Computed values

RbKAg2Cl6 (P-1)
functional: r2SCAN meta-GGA
average bond length from Rb to its 8 closest atoms: 3.383 angstrom